[BEEF-vdW on rescaled rev-vdW-DF2 geometries] Mo in place of one Rh atom in the top plane of the Rh(110) surface (remark: the same calculation in rev-vdW-DF2 missed its lab check on pure metals): substitutional energy of Mo at the Rh site (μ_Mo and μ_Rh from the pure solids) = -0.39 eV, E_seg (vs. equivalent site 5.2 Å deep, negative when this site is preferred) = 0.58 eV